DFT results

r2SCAN+rVV10 gives C10H9N3O2 (P21, No. 4) a calculated smallest direct gap of 3.91 eV.